Calculated properties

Q: What does r2SCAN+SOC give for the (100) surface of LaPdZnGe2 in I-4m2 (4.2 Å film) (remark: doubtful)?
A: The electron work function is 4.08 eV.

Task: estimate the PBEsol+DMFT result for P_{N} in manganese carbodiimide (MnCN2) in R-3m, rhombohedral (1/16 substitution).
Answer: largest screened d-shell local moment in the paramagnetic phase 4.785 μB and maximum instantaneous local moment of a d shell 4.807 μB

Q: What does DFT-r2SCAN give for Sc6InN7 in I4/mmm?
A: The E_f is -1.86 eV atom⁻¹.

Q: What does PBEsol+DMFT give for IrNi2Sb6 in P-31m?
A: The largest screened d-shell local moment in the paramagnetic phase is 0.027 μB, the maximum instantaneous local moment of a d shell is 0.970 μB and the mass enhancement m*/m is 1.039.

Q: What does DFT (LDA) give for the (110) surface plane of FePt5 in P4/mmm, tetragonal (7.7 Å slab)?
A: The total magnetic moment per atom is 0.64 μB/atom.

Q: What does DFT-HSE06 give for H_{O} (5-fold site) in barium monoaluminate (BaAl2O4) in P6322, hexagonal (1/24 substitution)?
A: The energy of substitution is 6.51 eV.

Q: What does DFT-HSE06 give for Zn_{Al} in Pt2Al in Pnma, orthorhombic (1/8 substitution)?
A: The mean density of states in a window of roughly ±0.4 eV centred on EF is 0.278 states/eV per atom.

Q: What does DFT-HSE06 give for InCrO3 in R-3?
A: The E_f is -1.95 eV atom⁻¹.

Task: estimate the optPBE-vdW result for the (10-10) surface of RuCoNi2 in R-3m (4.4 Å film).
Answer: mean density of states in a window of roughly ±0.2 eV centred on EF 1.822 states/eV per atom, degree of spin polarisation around EF -30.23 % and largest on-site spin moment 1.814 μB

Q: What does DFT-r2SCAN give for Ge substituting for Al in Mg6ZnAl in P-6m2 (1 in 6)?
A: The mean density of states in a window of roughly ±0.4 eV centred on EF is 0.346 states/eV per atom.

Q: What does PET-OMat-S+D3(BJ) (machine-learned potential) give for Br_{S} in ordered HfS0.5Se1.5 in P2/m, monoclinic (1/4 substitution)?
A: The energy of substitution is 0.12 eV.

Q: What does DFT-r2SCAN give for the (100) surface plane of Cu8Al3 in C2/m, monoclinic (8.0 Å slab)?
A: The calculated VBM–CBM gap is 0.00 eV.

Task: estimate the DFT-PBEsol result for the (0001) surface plane of ScPt2Zn2Ga2 in R-3m, rhombohedral (20.7 Å slab).
Answer: E_surf 1.34 J m-2

Task: estimate the PBEsol+SOC result for YMn3Al2Ga2O12 in C2/m, monoclinic (remark: not the ground state).
Answer: total magnetic moment per atom 0.60 μB/atom

Q: What does DFT-PBEsol give for Nb_{Ga} in delafossite copper gallium oxide in R-3m, rhombohedral (x_Nb = 25%) (remark: doubtful: the moment doesn't fit the electron count, so bands are partly filled on this k-mesh)?
A: The net spin magnetisation per cell is 1.44 μB and the largest on-site spin moment is 0.702 μB.

Task: estimate the r2SCAN-L result for Sb_{Te} (site 3 of 4) in Cd3SeTe2 in Cm, monoclinic (1/12 substitution) (remark: doubtful: it includes the strain energy of another functional's geometry).
Answer: energy of substitution 1.72 eV

Task: estimate the DFT (LDA) result for the (001) surface plane of Ni2SeTe2 in P-1, triclinic (9.9 Å slab).
Answer: electron work function 4.80 eV

Task: estimate the DFT-HSE06 result for HfZr2TaSe8 in P2/m, monoclinic.
Answer: mean density of states in a window of roughly ±0.4 eV centred on EF 0.244 states/eV per atom

Q: What does optB88-vdW give for Re_{Mo} in NbMo2Pt in P42/mmc, tetragonal (1/16 substitution)?
A: The mean density of states in a window of roughly ±0.4 eV centred on EF is 1.085 states/eV per atom.

Q: What does DFT-r2SCAN give for P_{Se} in a sheet of ordered NiSe0.5S1.5 (1/6 substitution) (remark: doubtful)?
A: The electron work function is 5.83 eV.

Task: estimate the r2SCAN+D3(BJ) result for the (110) surface plane of Zr4NbPd3 in P4/mmm, tetragonal (9.6 Å slab).
Answer: electron work function 3.91 eV

Task: estimate the optB88-vdW result for the (010) surface of Ca3PdNi in P21/m (8.3 Å film).
Answer: electron work function 2.09 eV

Q: What does DFT-r2SCAN give for Sb_{Si} (4-fold site) in Mo2CoNiSi2 in R3m, rhombohedral (1/8 substitution)?
A: The cell length a is 3.896 Å, the c-axis lattice parameter is 19.85 Å, the mean distance between the dopant and its 4 nearest neighbours is 2.495 Å and the change in cell volume per atom is 2.872 %.

Q: What does rMS-RPBEl give for Au_{V} in VCo3 in Pm-3m, cubic (1/8 substitution)?
A: The energy of substitution is 3.08 eV.